According to DD-r²SCANH with spin-orbit coupling, Cd2InGaGe2N6 in Pna21 has a calculated energy band gap of 2.28 eV.

According to r2SCAN, MgGaF5 in C2/c has a calculated energy band gap of 6.55 eV.

According to G0W0 with spin-orbit coupling, BiIn2O3F3 in P21/c has a calculated energy band gap of 3.98 eV.

At the r²SCANh level, scheelite-type barium molybdate shows a calculated energy band gap of 5.44 eV. Measurements on it find an optical gap of 4.3 eV (scheelite, powder, solid-state synthesis at 900 C, crystallite size 154 nm, UV-Vis absorption).

At the HSE06 level, Ag6HgAl6O13 in P-1 shows a calculated energy band gap of 2.29 eV.

According to HSE06, Na2TiTeO6 in R3 has a calculated energy band gap of 4.43 eV.

At the DD-r²SCANH with spin-orbit coupling level, Li2Sc2W3TeO16 in P2 shows a calculated energy band gap of 5.45 eV.

At the r2SCAN level, B10O9N4 in P-6 shows a calculated energy band gap of 5.18 eV.

According to PBEsol, TiVSi in P-62m has a calculated energy band gap of 0.00 eV.

According to HSE06, GeAs2O7 in P21 has a calculated energy band gap of 4.69 eV.

At the G0W0 with spin-orbit coupling level, Y3Bi5O12 in I-43m shows a calculated energy band gap of 4.25 eV.

According to HSE06, LiInSe in R-3m has a calculated energy band gap of 0.64 eV.